crystal; space group; case; method; result
Bi2Pb2S5; P-3m1, No. 164; two-dimensional crystal, number of layers: 2; HSE12; electron affinity 5.07 eV
WRh3; P63/mmc; Cd substituting for Rh, 1 in 18; WC; density of states within about 0.4 eV of the Fermi level 0.707 states/eV per atom
Sn2Se3Te; Pm; sheet, 1 layer; rVV10; formation energy -0.12 eV per atom
MnSn2Zr6; P-62m, No. 189; -; LAK; density of states within about 0.4 eV of the Fermi level 0.926 states/eV per atom
BGa2InP4; Amm2, No. 38; -; SevenNet-l3i5 (machine-learned potential); volume 19.5 Å³ per atom
Ta3Cr8Ga; P3m1; neutral Cr vacancy (site 2 of 4), 36-atom cell; HSEsol; density of states within about 0.4 eV of the Fermi level 0.524 states/eV per atom
NbTa4W11; P-4m2, No. 115; -; DFT-HSE06; density of states within about 0.4 eV of the Fermi level 0.403 states/eV per atom
Mo3PtS2Se2Te4; Cm, No. 8; -; DFT-r2SCAN; "mean distance from S to its 3 nearest neighbours 2.395 Å; mean distance from Se to its 3 nearest neighbours 2.496 Å"